Computed values

211 MAX phase vanadium aluminum carbide, Cu_V, 1 in 16; PBEsol; density of states within about 0.4 eV of the Fermi energy 0.551 states/eV per atom